First-principles data

[r2SCAN meta-GGA] tetragonal ordered Ba₀.₅Sr₀.₅Zr₀.₅Ti₀.₅N₂ (P4mm): ΔEf = -1.54 eV per atom
[DFT (PBE)] tetragonal Nb₅Si₃ (I4/mcm): ΔEf = -0.65 eV per atom; vs measured: formation enthalpy -451.9 kJ/mol (tetragonal, 298 K)
[r2SCAN meta-GGA] tetragonal TiNi₂ (I4/mmm): ΔEf = -0.38 eV per atom
[r2SCAN meta-GGA] orthorhombic EuMgF₄ (Cmcm): ΔEf = -3.91 eV per atom
[r2SCAN meta-GGA] Na2Mn(SO4)F2 (P-1): ΔEf = -2.23 eV per atom
[r2SCAN+rVV10] rhombohedral CsNbCl₆ (R-3m): ΔEf = -1.84 eV per atom
[DFT (PBE)] Lu4Ir9Ge4 (I4/mmm): ΔEf = -0.64 eV per atom
[r2SCAN meta-GGA] monoclinic Rb₂B₂S₃O₁₃ (C2): ΔEf = -1.87 eV per atom
[r2SCAN meta-GGA] CaAl2Si2O8 (P42nm): ΔEf = -3.21 eV per atom; vs measured: CaAl2Si2O8 (triclinic, P-1): formation enthalpy -4229.1 kJ/mol (298.15 K)
[r2SCAN+rVV10] monoclinic LiOH·H₂O (Cm): ΔEf = -1.31 eV per atom; vs measured: LiOH(H2O) (C2/m): formation enthalpy -788.01 kJ/mol (298.15 K)
[r2SCAN meta-GGA] CsKFe4O7 (F-43m): ΔEf = -1.67 eV per atom
[r2SCAN meta-GGA] cubic Cs₂LiCo(CN)₆ (Fm-3m): ΔEf = -0.26 eV per atom